Computed values

crystal & symmetry & method & remark & energy relative to the 2H phase [meV atom⁻¹] \\
\hline
tungsten diselenide (WSe$_2$) & P6$_3$mc & PET-OMat-S+D3(BJ) (machine-learned potential) & - & 3.17 \\
molybdenum ditelluride (MoTe$_2$) & P$\bar{6}$m2 & LDA & doubtful: it includes the strain energy of another functional's geometry & 10.89 \\